{"formula": "La1 Sr1 Zn4", "sg": "Imm2, orthorhombic", "xc": "r2SCAN", "formation energy [eV atom⁻¹]": -0.32}
{"formula": "Cs2BaCd2S4", "sg": "C2/m", "xc": "r2SCAN+rVV10", "formation energy [eV atom⁻¹]": -1.41}
{"formula": "Au2 Ni1 Sr6", "sg": "R-3, rhombohedral", "xc": "r2SCAN", "formation energy [eV atom⁻¹]": -0.32}
{"formula": "B2 TiNi", "sg": "Pm-3m", "xc": "r2SCAN", "formation energy [eV atom⁻¹]": -0.33, "expt.": "formation enthalpy -67.7 kJ/mol (B2, 298.15 K, calorimetry)"}
{"formula": "Ba1 Li1 Na1 Sn1", "sg": "F-43m, cubic", "xc": "r2SCAN", "formation energy [eV atom⁻¹]": -0.45}
{"formula": "Hf1 Mg5 Pt6", "sg": "Cmmm, orthorhombic", "xc": "r2SCAN", "formation energy [eV atom⁻¹]": -0.96}
{"formula": "C18H28CuN6O10", "sg": "P-1, triclinic", "xc": "r2SCAN+rVV10", "formation energy [eV atom⁻¹]": -0.35}
{"formula": "Ac1 Ba1 P2 Pd2", "sg": "P-3m1, trigonal", "xc": "r2SCAN", "formation energy [eV atom⁻¹]": -1.26}
{"formula": "Mg2Pt5GaB2", "sg": "P4/mbm", "xc": "r2SCAN", "formation energy [eV atom⁻¹]": -0.59}
{"formula": "Rb3 Se2 Te1", "sg": "P-62m, hexagonal", "xc": "r2SCAN+rVV10", "formation energy [eV atom⁻¹]": -1.06}
{"formula": "Hf3Zr3FeBi2", "sg": "P-62m", "xc": "r2SCAN", "formation energy [eV atom⁻¹]": -0.32}
{"formula": "In5 La3", "sg": "Cmcm, orthorhombic", "xc": "r2SCAN", "formation energy [eV atom⁻¹]": -0.69}
{"formula": "Ba3 Ce1 O9 Pu2", "sg": "P-3m1, trigonal", "xc": "r2SCAN", "formation energy [eV atom⁻¹]": -3.33}
{"formula": "Ag3SbF8", "sg": "C222", "xc": "r2SCAN+rVV10", "formation energy [eV atom⁻¹]": -1.76}
{"formula": "N7 Na1 P4", "sg": "Pmn2_1, orthorhombic", "xc": "r2SCAN", "formation energy [eV atom⁻¹]": -0.60}
{"formula": "Cu1 In3 Sc4", "sg": "P4/mmm, tetragonal", "xc": "r2SCAN", "formation energy [eV atom⁻¹]": -0.48}